Simulation summary

O$_{13}$Sn$_{3}$Ta$_{4}$ in R3
functional: G0W0 from r²SCAN (with r²SCAN's spin-orbit coupling added)
minimum vertical band gap from one-shot GW with spin-orbit coupling: 4.03 eV
calculated difference between the direct and fundamental band gaps (G0W0+SOC): 0.03 eV

Cu3Rh4O8 in R-3m, double counting: following, bands: r2scan, kelvin: 600
functional: r²SCAN+DMFT at 600 K, paramagnetic, with an assumed rate for phonons
remark: with mostly assumed scattering
ρ(T = 600 K) calculated within DMFT: 741 micro-ohm cm
DMFT Seebeck coefficient at 600 K: 74 μV/K

BaPPtSi$_{2}$ in I4mm
functional: DFT (PBEsol)
volume per atom: 18.9 Å³ per atom

Lu5YN4 in R-3m
functional: r2SCAN meta-GGA
remark: the magnetic order is undecided
net spin moment: 0.15 μB per atom